Computed values

crystal; symmetry; system; method; remark; result
HfO₂ in the tetragonal P42/nmc structure with Y replacing 6.25% of the cations, charge-balanced by vacancies on 1.56% of the O sites; -; epitaxially strained to the (001) plane of the polar phase at +3% biaxial strain, in its own lowest-energy orientation, single Hf₃₀Y₂O₆₃ SQS; DFT (LDA); "not checked against measurements; the tetragonal cell is distorted, and is tetragonal only on average"; calculated band gap (counting any defect levels) 4.38 eV
boron nitride; F-43m, cubic; Si_N defect; DFT-r2SCAN; "the spin is unsure; this charge state isn't settled"; local moment on the Si atom (charge +1, in its PAW sphere) 0.39 μB
Ti₃AlC(001)/m-HfO₂(001)/Ti₃AlC(001) stack; -; "Ti atom (bonded to 1 H at 2.03 Å, 2 C at 2.10 to 2.11 Å and 2 Al at 2.80 to 2.96 Å; bonded to the added H; 4.1 Å into the electrode from the electrode's outer plane) at interstitial H (4.1 Å into the electrode from the electrode's outer plane) in a stack"; PBEsol ΔSCF on r²SCAN geometries; "atoms' shifts narrowly missed their lab check; one small model of the interface; the stack's own moments are left out"; "core-level Ti 2p3/2 binding energy (from the Fermi level, calibrated to one measured line) 454.63 eV; core-level Ti 2p binding-energy shift (relative to the mean line inside the electrode without the defect) 0.04 eV; initial-state part of the Ti 2p shift (relative to the mean line inside the electrode without the defect) 0.05 eV; final-state (screening) part of the Ti 2p shift (relative to the mean line inside the electrode without the defect) -0.01 eV"
indium gallium zinc oxide; R3m, rhombohedral; La_Ga defect, direction-averaged, ordered cell, neutral charge state, n_def = 1×10^20 cm^-3; PBEsol (partly with r²SCAN force constants) + T-matrix and Boltzmann transport; "the same calculation in r2SCAN missed its lab check; the real, disordered material conducts heat much less well"; "lattice thermal conductivity at 300 K (free paths limited by boundaries to 20 nm) 4.57 W/(m K); lattice thermal conductivity at 300 K (free paths limited by boundaries to 100 nm) 7.33 W/(m K); lattice thermal conductivity at 300 K (free paths limited by boundaries to 1000 nm) 11.9 W/(m K)"